Calculations on the reaction CH3* + H* → CH4(g) (recombinative desorption) at two bonded surface atoms (C-CH3 and C-H) on otherwise hydrogen-terminated diamond(110) (cell cross-section 1.07 nm² parallel to the surface) with ωB97M-V//r²SCAN+rVV10 (remark: r2SCAN+rVV10 missed its lab check on barriers; a higher saddle may lie on the way; the saddle covers only part of the step) yield an activation barrier (from the start of the path) of 3.55 eV and a reverse barrier (from the adsorbed products) of 1.34 eV.

With r²SCAN, we obtain for the (210) facet of iridium (Ir) (space group Fm-3m, #225) (15.5 Å thick slab, relaxed (1×1) surface, cleaved between atomic layers 0.86 Å apart, Ir atom 0.74 Å below the topmost atom) an outward displacement from the bulk site of -0.05 Å, a lateral displacement from the bulk site of 0.01 Å, a Bader charge of -0.04 e and a shortest Ir-Ir distance of 2.678 Å.

With ωB97M-V//ωB97X-D3(BJ), we obtain for MoOCl4 + In(CH3)3 → MoO(CH3)Cl3 + In(CH3)2Cl (gas-phase ligand exchange) (remark: not checked against measurements) a reaction enthalpy at 298 K of -82.8 kJ/mol, a Gibbs energy of reaction at 100 °C and 1 bar of -83.1 kJ/mol, a Gibbs energy of reaction at 200 °C and 1 bar of -83.5 kJ/mol, a Gibbs energy of reaction at 300 °C and 1 bar of -84.0 kJ/mol and a Gibbs energy of reaction at 400 °C and 1 bar of -84.5 kJ/mol.

With r²SCAN on HSE06 geometries, we obtain for vanadium substituting for Hf in baddeleyite-type hafnium(IV) oxide (charge 0, spin 1/2, about C1 symmetry, nucleus: Hf with 7 O at 2.03 to 2.26 Å, 3.19 Å from the atom with the most spin) a net spin on the atom (in its Voronoi cell) of 0.001 electrons.

With transition-state theory on RPBE with r²SCAN+rVV10's prefactor, we obtain for an isolated Bi adatom at the A-type step (square microfacet) of Al(111) (remark: the same calculation in r2SCAN+rVV10 missed its lab check on barriers; only a scale, as the barrier is under 3 kT) a rate per path of hopping on the terrace (400 °C) of 7.2e+10 s⁻¹.

Calculations on a Ga atom (bonded to 4 O; 3.59 Å from the defect) at an O vacancy holding one H (charge +1; as H on metal; the missing O was bonded to 3 Ga; nearest metals Ga at 1.8 Å, Ga at 2.2 Å, Ga at 2.3 Å, Ga at 3.1 Å and Ga at 3.6 Å) in Ga2O3 in the amorphous state with LAK on r²SCAN geometries (remark: such values missed their lab check; a learned potential made the glass) yield a quadrupole coupling C_Q of ⁷¹Ga of 19.1 MHz.

Calculations on Sb on Al's site in ScAl (space group Pm-3m) with r²SCAN (remark: not checked against measurements) yield a solution energy (against bulk Sb and bulk Al) of 0.30 eV.

With HISS, we obtain for N-decorated O vacancy near the interface of amorphous Al2O3 on amorphous InGaZn4O7 (depth in a-Al2O3 = 0.2 Å, relative to interface 1) (remark: one site in one model; a nearby site is lower; a lower state of another sort isn't counted; a lower structure may be missing; the passivant doesn't stay bonded at the defect; includes a wider rearrangement of the stack; an unsure charge correction; not checked against measurements) a binding energy (positive if bound) relative to a free N atom (Fermi level at the VBM of amorphous InGaZn4O7) of 6.48 eV.

Calculations on the reaction Pt(Cp)* + O* → Pt* + cyclo[CH(O)CHCHCHCH]* on Pt(111) with rev-vdW-DF2 (remark: this method missed its lab check; the saddle is only one stage's, and another may be higher; a much lower path may exist; DFT didn't follow the whole path) yield an activation barrier from the separately adsorbed reactants of 1.44 eV.

Calculations on Cr_Zr in monoclinic zirconium(IV) oxide (space group P21/c, #14) (charge -1, spin 3/2, about C1 symmetry, nucleus: Zr with 7 O at 2.05 to 2.31 Å, 3.3 Å from the atom with the most spin) with HSE (remark: hardly checked against measurements for such a metal; the isotropic part is numerically unsure by about 3 MHz; the isotropic part lacks core polarization) yield an isotropic ⁹¹Zr hyperfine coupling a of -2.63 MHz.

Calculations on the reaction Co(CH3N(CH2)CH2CH2N(CH3)CH3)* → Co* + CH3N(CH2)CH2CH2N(CH3)CH3* on Al/Co-terminated CoAl(110) precovered with 2.2 I per nm² (0.91 nm² of surface per periodic cell) with r²SCAN+rVV10//rev-vdW-DF2 (remark: this method puts whole depositions too far uphill; the energy of spin polarization is rev-vdW-DF2's; the slab's lower magnetic state isn't used) yield a reaction energy (each species adsorbed separately) of 0.73 eV.

Calculations on gaseous Hf(OMe)4(NMe3) (name: tetramethoxo(trimethylamine)hafnium) with binary-encounter-Bethe (BEB) theory on Hartree-Fock orbitals with an ωB97M-V threshold (remark: not checked against measurements) yield a total electron-impact ionization cross section at 70 eV of 31.9 Å², a total electron-impact ionization cross section at 100 eV of 31.8 Å², a total electron-impact ionization cross section at 200 eV of 26.0 Å², a total electron-impact ionization cross section at 500 eV of 15.7 Å² and a total electron-impact ionization cross section at 1000 eV of 9.58 Å².

Calculations on HfO2 (polar orthorhombic, No. 29) doped with Mg and W on 6.25% and 6.25% of the cation sites respectively (cell relaxed to zero stress, single Hf28Mg2W2O64 SQS, all units switched together via the tetragonal structure) with HSE06 on r²SCAN+rVV10 geometries (remark: the tetragonal structure is distorted) yield a computed band gap (at the transition state) of 4.12 eV.

Calculations on the etch step (*Ge)2(*GeH)Ge(OCH3) + HCl(g) → (*Ge)2GeCl(OCH3) + *GeH2 (HCl breaking the Ge-Ge dimer bond) on H-terminated Ge(100)-(2×1) (one H per dimer atom) (computational cell spanning 1.28 nm² in the surface plane) with RPBE//r²SCAN+rVV10 (remark: not checked against measurements) yield a reaction energy (from the separated reactants to the product) of 0.02 eV.

Calculations on the third transition state in the aqueous cleavage of the Si-Si bond of SiH(SiH3)2-SiH3 (a cluster model of silicon) by F⁻ (2 further explicit waters, etchant at 1 mol/L, associative path; at this point: Si-O forms and H transfer) with ωB97M-V/SMD//B3LYP-D4 yield an intrinsic atomic orbital charge on the central Si of 0.72 e, an intrinsic atomic orbital charge on the leaving Si of -0.09 e and a Si-O Wiberg bond order (forming bond) of 0.27.

With ωB97M-V//ωB97X-D3(BJ), we obtain for the gas-phase proton-transfer reaction Si(OCH3)3(OH) + H2O → Si(OCH3)2(OH)2 + CH3OH (remark: this method missed its lab check on activation energies) an activation enthalpy at 298 K (from separated reactants, singlet path) of 78.4 kJ/mol.

With PBEsol ΔSCF on r²SCAN geometries, we obtain for the In_Si-Bi_Si associate in diamond cubic elemental silicon (space group Fd-3m, #227) (charge 0, atom: In with 3 Si at 2.49 Å and 1 Bi at 2.79 Å, part of the defect) (remark: such values missed their lab check, which had only other elements; one k-point can split like atoms by about 0.3 eV) a core-level In 3d binding-energy shift (relative to In on Si's site at charge -1) of 0.58 eV.

With one-shot HSE06 on r²SCAN+rVV10 orbitals and geometries, we obtain for a free-standing (101)-oriented anatase TiO2 film (I41/amd, 6 cation layers thick) (2 Gd_Ti and 1 V_O in a bare 2×1 cell of 39 Å², dopants in the first subsurface cation layer) (remark: not checked against measurements; one-shot gaps come out too wide in this compound; the k-mesh can miss a band edge; 4f levels left out) an electron affinity (face near the dopants) of 3.62 eV, an electron affinity (far face) of 4.12 eV and a computed band gap (counting any surface states) of 4.27 eV.

With HSE, we obtain for B on Ga's site next to Ga on As's site in zinc-blende GaAs (space group F-43m) (charge +1, spin 1/2, about Cs symmetry, nucleus: B with 1 Ga at 2.09 Å and 3 As at 2.14 to 2.16 Å, part of the defect, 2.09 Å from the atom with the most spin) (remark: probably depends on the cell's size) a quadrupole coupling eQVzz/h of ¹¹B of -0.98 MHz, a field-gradient asymmetry η of 0.14, a net spin on the atom (in its Voronoi cell) of -0.007 electrons, a net s spin on the atom (in its PAW sphere) of -0.003 electrons and a net p spin on the atom (in its PAW sphere) of -0.007 electrons.

Calculations on the second activated complex in the rupture of the Si–N bond of Si(NHSiH3)2(NH2)–NH2 (a cluster mimicking silicon nitride) by H2F3⁻ in aqueous medium (3 further explicit waters, etchant at 1 mol/L, associative path; at this point: Si-N breaks) with ωB97M-V/SMD//B3LYP-D4 yield an intrinsic atomic orbital charge on the central Si of 1.85 e and an intrinsic atomic orbital charge on the leaving N of -0.88 e.

With r²SCAN+rVV10, we obtain for an unsupported (110) nanosheet of 10 cation layers taken from cubic rock-salt ZnO (Fm-3m) (2×2 slab, coverage of 5 H2O per 51 Å² on each face) (remark: this method missed its lab check) a surface energy (mean of both faces, relative to the crystal and free H2O at 0 K) of -0.46 J/m² and an energy change from the bare film (per H2O taken up, negative if favorable) of -1.587 eV.

With RPBE//rev-vdW-DF2, we obtain for the reaction Si2Cl6* → SiCl2SiCl3* + Cl* on Si-terminated tetragonal MoSi2(112) precovered with 19.4 Mo per nm² (1.24 nm² cell) (remark: no saddle, as the path falls straight to the products; a reactant or product has no intact minimum; further bonds break past the saddle) an energy of the proposed path's top relative to the gas-phase reactant of -0.53 eV.

Calculations on N_O in rutile germanium(IV) oxide (space group P42/mnm, #136) (total magnetic moment 1 μB for q = 0 and 0 μB for q = -1) with HSE yield a mass-weighted displacement ΔQ between the charge states (0/-1) of 1.73 amu^½ Å and a largest displacement of an atom between the charge states (0/-1) of 0.13 Å.

With r²SCAN-D4//ωB97X-D3(BJ), we obtain for the gas-phase dissociation Y(OH)(OiPr)2 → Y(OiPr)2 + OH (remark: not checked against measurements) a bond dissociation energy at 0 K of 5.08 eV.

With rev-vdW-DF2, we obtain for *RuO4 → *RuO3 + *O on Ru(10-15) predosed with hydrogen to 14.8 atoms nm⁻² (1.35 nm² of surface per periodic cell) (remark: the layer has a lower arrangement that the search missed; further bonds break past the saddle) a Ru-O distance in the transition state (breaking bond) of 2.88 Å, a magnitude of the transition state's imaginary frequency (rigid slab) of 30 cm-1, a net Bader charge on the adsorbate in the transition state of -2.30 e and a zero-point correction to the forward barrier of 0.00 eV.

Calculations on diffusion of the pair of substitutional Mg and a vacancy on Cu sites along the Σ5 (310)[001] symmetric tilt grain boundary in θ-CuAl2 with r²SCAN (remark: not checked against measurements; the defect's lowest form includes an antisite, and might come apart; a path might leave an antisite behind; a lower path may exist) yield a migration barrier (along [001]) of 1.64 eV, a migration barrier (along [1-30]) of 2.61 eV, a migration barrier in the easiest direction minus the bulk's of 0.52 eV and a migration barrier in the easiest direction minus the bulk's, plus the segregation energy of 0.01 eV.

With HSE, we obtain for interstitial Ir in β-Si3N4 (space group P63/m) (charge 0, spin 1/2, about C1 symmetry, nucleus: N with 3 Si at 1.75 Å, 2.76 Å from the atom with the most spin) an isotropic ¹⁴N hyperfine coupling a of 7.04 MHz, an axial ¹⁴N hyperfine coupling b (A∥ = a + 2b) of 1.79 MHz, a quadrupole coupling eQVzz/h of ¹⁴N of -1.74 MHz, a field-gradient asymmetry η of 0.08, a net spin on the atom (in its Voronoi cell) of 0.039 electrons and a net s spin on the atom (in its PAW sphere) of 0.003 electrons.

Calculations on an In atom (bonded to 5 O; 3.57 Å from the defect) at interstitial H (charge -1; as a hydroxyl; nearest metals Ga at 2.4 Å, In at 2.6 Å, In at 2.7 Å, In at 2.8 Å and In at 2.9 Å) in non-crystalline In-Ga oxide of metal composition In:Ga = 3:1 with r²SCAN (remark: such values missed their lab check, which had only other elements; a learned potential made the glass; metals trap two of the electrons, and in HSE06 such forms are almost never as stable as charge +1; includes a lasting rearrangement of the glass) yield a quadrupole coupling C_Q of ¹¹⁵In of 315 MHz and a field-gradient asymmetry η of 0.61.

With r²SCAN on r²SCAN+rVV10 geometries, we obtain for an O atom (in C9H24N3O3Zr; bonded to H and O) of the adsorbed product of the step O-Zr(NEtMe)3* + O3 → O-Zr(NEtMe)2(NMeCHMe-OOOH)* (earlier: Zr(NEtMe)4 binds at O-H and loses NEtMe as HNEtMe) on (101) face of alpha-cristobalite SiO2 carrying 4.9 hydroxyls per square nanometre as single silanols (adsorbed at a surface density of 0.61 × 10¹⁴ per cm²) (remark: the product may have lower forms) a Bader charge of O (ground state) of -0.62 e.

With rev-vdW-DF2, we obtain for CH3CHOH on (CH3)3CN/Mo(110) at a precoverage of 2.9 (CH3)3CN/nm² (1.75 nm² of surface per periodic cell) a shortest bond from adsorbate C to surface Mo of 2.27 Å, a shortest bond from adsorbate H to surface Mo of 2.08 Å, a shortest bond from adsorbate O to surface Mo of 2.23 Å, a longest C-H bond length within the adsorbate of 1.15 Å, a C-C bond length within the adsorbate of 1.53 Å and a C-O bond length within the adsorbate of 1.50 Å.

With r²SCAN ΔSCF on r²SCAN+rVV10 geometries, we obtain for an O atom (in C4FeO4; bonded to C; 3.8 Å above the adsorbate-free surface's top heavy atom; one of 2 alike) of the adsorbed product of the step Fe(CO)5 → Fe(CO)4* + CO on hydroxylated α-Al2O3(0001) (15.3 bridging OH/nm²) (adsorbed at a surface density of 0.73 × 10¹⁴ per cm²) (remark: not checked against measurements; the product may have lower forms; less sure, as electrons probably drifted into a level that the hole pulls down) a core-level O 1s binding-energy shift (relative to O bonded to C in gaseous Fe(CO)5, a mean over 5 such atoms) of -2.65 eV and a final-state (screening) part of the O 1s shift (relative to O bonded to C in gaseous Fe(CO)5, a mean over 5 such atoms) of -0.90 eV.

With r²SCAN+rVV10, we obtain for polar orthorhombic (Pca21) Hf0.25Zr0.75O2 with Sc on 6.25% of the cation sites and compensating vacancies on 1.56% of the O sites (stress-free, one quasi-random Zr23Hf7Sc2O63 cell) a mean bond length of Sc of 2.137 Å and a mean bond length of Hf of 2.124 Å.